Computed values

| compound | symmetry | method | remark | result |
|---|---|---|---|---|
| PbHfO4 | Pnc2 | r²SCAN | - | density 9.62 g/cm³; energy above competing phases 36 meV/atom; cohesive energy 5.77 eV/atom |
| film of cubic CdS(110) on Zn$_3$P$_2$(100), fit 2 | - | r2SCAN+rVV10 with HSE06 band edges | - | valence offset (film less substrate) -1.55 eV; conduction offset (film less substrate) -0.607 eV |
| Ti(0001)/Li$_2$PdO$_2$(011) interface | - | r2SCAN+rVV10 | this method failed a lab check: work of separation | work of separation 5.05 J/m² |
| Ag(110)/PbF$_2$(110) interface | - | r2SCAN+rVV10 | this method failed a lab check: work of separation | work of separation 0.694 J/m² |